Computed values

According to a mean-field microkinetic model on rev-vdW-DF2 (worse than guessing on published processes), thermal ALD of CoSi₂ on Co/Si-terminated CoSi₂(110) using Co(CH₂CHCH₂)(CO)₃ and then Si₂H₆ (doses: 10 Pa for 2 s then 100 Pa for 10 s, with 5 s purges) (remark: this model missed its lab check; the model has no sink for the precursor's carbon, so any that stays limits growth; no growth of CoSi2, with solid C favoured; that may be false, as this functional puts deposition too far uphill; not yet steady) has a net areal density of Co atoms added per cycle at 100 °C of 0.015 atoms/nm² and a net areal density of Si atoms added per cycle at 100 °C of 0.029 atoms/nm².